Computed values

Within r2SCAN+rVV10, ordered MgTe0.875S0.125 (space group P-43m) is found to have a bulk elastic modulus of 41 GPa.

Within r2SCAN+rVV10, tin telluride (space group I4/m) is found to have a bulk elastic modulus of 27 GPa. Experiment gives SnTe (cubic, Fm-3m) a bulk modulus of 43.5 GPa (300 K).

Cs2CoTe3O12 (space group R-3m) was studied in r2SCAN+U, where its bulk elastic modulus equals 124 GPa.

Within r2SCAN+rVV10, HgCd3Te4 (space group I-42m) is found to have a bulk elastic modulus of 43 GPa.